DFT-r2SCAN gives an O atom (bonded to 1 Ga and 2 Zn; to 1 Ga and 3 Zn without the defect; 3.19 Å from the defect) at interstitial H (charge -1; as a hydroxyl; nearest metals Ga at 2.4 Å, Zn at 2.5 Å, Zn at 3.1 Å, Ga at 3.1 Å and Zn at 3.2 Å) in a-Ga-Zn-O (cation ratio Ga:Zn = 2:1) (remark: such values missed their lab check; a learned potential made the glass; it may ionize in a larger cell; metals trap two of the electrons) a nuclear quadrupole coupling constant C_Q of ¹⁷O of 4.91 MHz and an electric field gradient asymmetry parameter of 0.53.
HSE06 on r2SCAN geometries predicts that an O atom (bonded to 2 In and 3 Zn; to 2 In and 2 Zn without the defect; 3.99 Å from the defect) at an O vacancy (charge 0; the missing O was bonded to 1 In, 1 Ga and 2 Zn; nearest metals Ga at 1.4 Å, Zn at 1.6 Å, Zn at 1.7 Å, In at 2.7 Å and Zn at 3.3 Å) in amorphous phase of In-Ga-Zn-O with 5:1:6 cation stoichiometry (remark: such values missed their lab check; a learned potential made the glass) has a nuclear quadrupole coupling constant C_Q of ¹⁷O of -3.87 MHz.
HSE06 on r2SCAN geometries predicts that an O atom (of a hydroxyl; neighbours Zn at 2.00 Å (which has 4 O), In at 2.16 Å (6 O), In at 2.29 Å (5 O); H at 1.010 Å; 1.01 Å from the defect) at interstitial H (charge -1; as a hydroxyl; nearest metals Zn at 2.5 Å, Zn at 2.6 Å, Zn at 2.6 Å, Ga at 2.7 Å and In at 2.7 Å) in amorphous phase of In-Ga-Zn-O with 2:1:3 cation stoichiometry (remark: such values missed their lab check; a learned potential made the glass; it may ionize in a larger cell; metals trap two of the electrons, and in HSE06 such forms are almost never as stable as charge +1) has a nuclear quadrupole coupling constant C_Q of ¹⁷O of -3.48 MHz and an electric field gradient asymmetry parameter of 0.18.
HSE06 on r2SCAN geometries gives an O atom (of a hydroxyl; neighbours In at 2.11 Å (which has 6 O), In at 2.29 Å (6 O), In at 2.38 Å (6 O); H at 0.980 Å; 0.98 Å from the defect) at interstitial H (charge +1; as a hydroxyl; nearest metals In at 2.4 Å, In at 2.6 Å, In at 2.7 Å, Ga at 2.8 Å and Ga at 2.8 Å) in amorphous In-Ga-Zn oxide (In:Ga:Zn = 4:1:1) (remark: such values missed their lab check; a learned potential made the glass; includes a lasting rearrangement of the glass) a nuclear quadrupole coupling constant C_Q of ¹⁷O of -5.16 MHz and an electric field gradient asymmetry parameter of 0.55.
LAK on r2SCAN geometries predicts that an O atom (bonded to 3 In; 3.28 Å from the defect) at an O vacancy (charge +2; the missing O was bonded to 3 In and 1 Zn; nearest metals In at 2.2 Å, In at 2.3 Å, Zn at 2.7 Å, In at 2.7 Å and In at 3.4 Å) in a-In-Zn-O (cation ratio In:Zn = 5:1) (remark: such values missed their lab check; a learned potential made the glass) has a nuclear quadrupole coupling constant C_Q of ¹⁷O of 4.32 MHz.
DFT-r2SCAN predicts that an O atom (bonded to 1 Ga and 2 Zn; 3.51 Å from the defect) at an O vacancy holding one H (charge -1; as H on metal; the missing O was bonded to 1 Ga and 2 Zn; nearest metals Zn at 1.4 Å, Ga at 1.6 Å, Zn at 2.3 Å, Zn at 3.2 Å and Zn at 3.3 Å) in a-Ga-Zn-O (cation ratio Ga:Zn = 1:2) (remark: such values missed their lab check; a learned potential made the glass; metals trap two of the electrons, and in HSE06 such forms are almost never as stable as charge +1) has a nuclear quadrupole coupling constant C_Q of ¹⁷O of 3.53 MHz and an electric field gradient asymmetry parameter of 0.88.
DFT-r2SCAN gives an O atom (bonded to 1 In and 3 Zn; 2.67 Å from the defect) (the higher in coupling of 2 such) at an O vacancy with one H 4.2 Å away (charge -1; as H on metal; the missing O was bonded to 4 Zn; the metals nearest to the vacant site are Zn at 1.5 Å, Zn at 1.7 Å, In at 2.1 Å, Zn at 2.7 Å and Zn at 3.3 Å) in amorphous phase of In-Ga-Zn-O with 1:1:4 cation stoichiometry (remark: such values missed their lab check; a learned potential made the glass; it may ionize in a larger cell; metals trap two of the electrons, and in HSE06 such forms are almost never as stable as charge +1) a nuclear quadrupole coupling constant C_Q of ¹⁷O of 2.71 MHz and an electric field gradient asymmetry parameter of 0.03.
LAK on r2SCAN geometries predicts that an O atom (bonded to 2 In and 1 Ga; to 3 In and 1 Ga without the defect; 2.78 Å from the defect) at an O vacancy with one H 2.6 Å away (charge -1; as H on metal; the missing O was bonded to 3 In and 1 Ga; the metals nearest to the vacant site are In at 1.7 Å, Ga at 2.2 Å, In at 2.2 Å, Ga at 2.5 Å and Ga at 3.5 Å) in a-In-Ga-O (cation ratio In:Ga = 2:1) (remark: such values missed their lab check; a learned potential made the glass; metals trap two of the electrons, and in HSE06 such forms are almost never as stable as charge +1) has a nuclear quadrupole coupling constant C_Q of ¹⁷O of 4.12 MHz.
HSE06 on r2SCAN geometries predicts that an O atom (bonded to 1 In, 1 Ga and 1 Zn; to 2 In and 2 Zn without the defect; 2.87 Å from the defect) at interstitial H (charge -1; as a hydroxyl; nearest metals Zn at 2.6 Å, Zn at 2.7 Å, In at 2.7 Å, Ga at 3.0 Å and Zn at 3.2 Å) in amorphous In-Ga-Zn oxide (In:Ga:Zn = 2:1:2) (remark: such values missed their lab check; a learned potential made the glass; it may ionize in a larger cell; metals trap two of the electrons, and in HSE06 such forms are almost never as stable as charge +1; includes a lasting rearrangement of the glass) has a nuclear quadrupole coupling constant C_Q of ¹⁷O of 4.70 MHz.
DFT-r2SCAN gives an O atom (bonded to 1 In and 3 Zn; 3.87 Å from the defect) at interstitial H (charge +1; as a hydroxyl; nearest metals Zn at 2.4 Å, Zn at 2.5 Å, Zn at 2.7 Å, In at 2.8 Å and Zn at 3.0 Å) in a-In-Zn-O (cation ratio In:Zn = 1:3) (remark: such values missed their lab check; a learned potential made the glass) a nuclear quadrupole coupling constant C_Q of ¹⁷O of 0.72 MHz and an electric field gradient asymmetry parameter of 0.87.
r2SCAN with semicore states predicts that an O atom (bonded to 3 Ga at 1.85 to 1.91 Å) in amorphous phase of In-Ga-Zn-O with 1:4:1 cation stoichiometry (quenched, defect-free, sample ID 8) (remark: such values missed their lab check; a learned potential made the glass) has a nuclear quadrupole coupling constant C_Q of ¹⁷O of 4.73 MHz.
HSE06 on r2SCAN geometries predicts that an O atom (bonded to 3 In and 1 Zn; 3.86 Å from the defect) at interstitial H (charge -1; as a hydroxyl; nearest metals In at 2.4 Å, Zn at 2.5 Å, Zn at 2.5 Å, In at 2.6 Å and Zn at 3.4 Å) in a-In-Zn-O (cation ratio In:Zn = 1:2) (remark: such values missed their lab check; a learned potential made the glass; it may ionize in a larger cell; metals trap two of the electrons, and in HSE06 such forms are almost never as stable as charge +1) has a nuclear quadrupole coupling constant C_Q of ¹⁷O of -1.31 MHz.
DFT-r2SCAN gives an O atom (bonded to 1 Ga and 2 Zn; to 1 In, 1 Ga and 2 Zn without the defect; 2.76 Å from the defect) at an O vacancy with one H 2.7 Å away (charge -1; as H on metal; the missing O was bonded to 1 Ga and 2 Zn; the metals nearest to the vacant site are Ga at 1.4 Å, Zn at 1.8 Å, Ga at 2.9 Å, Zn at 3.4 Å and Ga at 3.7 Å) in amorphous InGaZnO4 of low density (5.53 g/cm³) (remark: such values missed their lab check; a learned potential made the glass; metals trap two of the electrons, and in HSE06 such forms are almost never as stable as charge +1) a nuclear quadrupole coupling constant C_Q of ¹⁷O of 4.94 MHz and an electric field gradient asymmetry parameter of 0.42.
LAK on r2SCAN geometries predicts that an O atom (bonded to 2 In and 1 Ga; 3.10 Å from the defect) at an O vacancy holding two H (charge 0; as two H on metals; the missing O was bonded to 2 In and 1 Ga; nearest metals Ga at 1.8 Å, In at 2.1 Å, In at 2.5 Å, Ga at 3.0 Å and Zn at 3.0 Å) in amorphous In-Ga-Zn oxide (In:Ga:Zn = 2:3:1) (remark: such values missed their lab check; a learned potential made the glass) has a nuclear quadrupole coupling constant C_Q of ¹⁷O of 5.34 MHz.
HSE06 on r2SCAN geometries gives an O atom (bonded to 1 In, 2 Ga and 1 Zn; 3.63 Å from the defect) at interstitial H (charge -1; as H on metal; nearest metals Zn at 1.7 Å, Zn at 1.7 Å, Ga at 2.9 Å, Zn at 3.1 Å and Ga at 3.4 Å) in amorphous phase of In-Ga-Zn-O with 1:3:6 cation stoichiometry (remark: such values missed their lab check; a learned potential made the glass; usually not the lowest form at this charge) a nuclear quadrupole coupling constant C_Q of ¹⁷O of -2.22 MHz.
DFT-r2SCAN predicts that an O atom (neighbours Zn at 2.02 Å (which has 5 O), In at 2.11 Å (5 O), In at 2.19 Å (5 O), In at 2.21 Å (5 O); 2.55 Å from the defect) at an O vacancy holding two H (charge 0; as two H on metals; the missing O was bonded to 4 In; nearest metals In at 2.1 Å, In at 2.2 Å, In at 2.5 Å, In at 2.5 Å and Ga at 3.6 Å) in amorphous phase of In-Ga-Zn-O with 3:1:2 cation stoichiometry (remark: such values missed their lab check; a learned potential made the glass) has a nuclear quadrupole coupling constant C_Q of ¹⁷O of 2.94 MHz and an electric field gradient asymmetry parameter of 0.77.